Simulation summary

Formula; Symmetry; Theory; Result; experimental value
ScHfAl; P63/mmc; r²SCAN; "calculated density 6.81 g cm⁻³; formation energy ΔE_cp relative to the most competing phases 95 meV/atom; E_coh 4.93 eV per atom; DOS at the Fermi level 0.80 per eV per atom"; -
YbMo6S8; R-3, rhombohedral; r²SCAN; "calculated density 6.06 g cm⁻³; formation energy ΔE_cp relative to the most competing phases -27 meV/atom; E_coh 5.00 eV per atom; DOS at the Fermi level 0.79 per eV per atom"; -
rock salt SnS; Fm-3m, cubic; r²SCAN; "calculated density 5.10 g cm⁻³; formation energy ΔE_cp relative to the most competing phases 96 meV/atom; E_coh 3.50 eV per atom; DOS at the Fermi level 0.01 per eV per atom"; "SnS (Pnma): cohesive energy 682 kJ/mol, or 3.53 eV per atom (heats of formation); SnS (herzenbergite, Pnma): density 5.22 g/cm³"
InTiNbO6; P4_2nm, tetragonal; r²SCAN; "calculated density 5.58 g cm⁻³; formation energy ΔE_cp relative to the most competing phases 51 meV/atom; E_coh 6.11 eV per atom"; -